First-principles data

K2SnPbF6 (space group Pm) by DFT (PBEsol) => formation enthalpy -2.47 eV atom⁻¹
tetragonal CaCuAl (space group No. 129) by PET-MAD-S 1.6 (machine-learned potential) => formation enthalpy -0.29 eV atom⁻¹
tetragonal Y2PdN2 (space group No. 139) by r2SCAN meta-GGA => formation enthalpy -1.58 eV atom⁻¹
Hf2TiS3Se2Te (space group Cm) by r²SCAN+SOC (remark: doubtful: it includes the strain energy of another functional's geometry) => formation enthalpy -1.47 eV atom⁻¹
rhombohedral Zr4N3 (space group No. 166) by PET-MAD-S 1.6 (machine-learned potential) => formation enthalpy -1.69 eV atom⁻¹
tetragonal Lu2ZrIn (space group No. 123) by revTPSS (remark: doubtful: it includes the strain energy of another functional's geometry) => formation enthalpy -0.41 eV atom⁻¹
tetragonal HfCu3S4 (space group No. 121) by r²SCAN+SOC (remark: doubtful: it includes the strain energy of another functional's geometry) => formation enthalpy -0.79 eV atom⁻¹
tetragonal CoNiCu (space group No. 99) by vdW-DF-cx (remark: doubtful: it includes the strain energy of another functional's geometry) => formation enthalpy 0.10 eV atom⁻¹
monoclinic Sc4GaPS2 (space group No. 10) by r2SCAN meta-GGA => formation enthalpy -1.65 eV atom⁻¹
Ba2Al6BiSb (space group Amm2) by DFT (PBEsol) => formation enthalpy -0.25 eV atom⁻¹
ZnAu2Al (space group Cm) by vdW-DF3-opt1 (remark: doubtful: it includes the strain energy of another functional's geometry) => formation enthalpy -0.29 eV atom⁻¹
rhombohedral Ba2ScBiO6 (space group No. 148) by DFT-LDA (remark: doubtful: it includes the strain energy of another functional's geometry) => formation enthalpy -2.85 eV atom⁻¹
hexagonal TiRu3 (space group No. 194) by r2SCAN meta-GGA => formation enthalpy -0.22 eV atom⁻¹
tetragonal CaRhAlSi2 (space group No. 119) by DFT-LDA (remark: doubtful: it includes the strain energy of another functional's geometry) => formation enthalpy -0.74 eV atom⁻¹
tetragonal Ag2Cu2Sn (space group No. 107) by MACE-MPA-0 (machine-learned potential) => formation enthalpy 0.10 eV atom⁻¹
In2O3 (space group C2/m) by DFT (PBEsol) => formation enthalpy -1.56 eV atom⁻¹; vs experiment: In2O3 (Ia-3): formation enthalpy = -221.3 kcal/mol (298 K)